DFT results

tetragonal Ti2TaNb3 (space group P4/mmm), no spin | DFT-PBE | compression modulus 148 GPa
cubic W3Os (space group Pm-3n) | DFT-r2SCAN | calculated density 19.81 g/cc | atomisation energy per atom 7.94 eV per atom | N(EF) 0.847 per eV per atom [lab value: W3Os (phase not stated): density 19.9 g/cm³ (approximate)]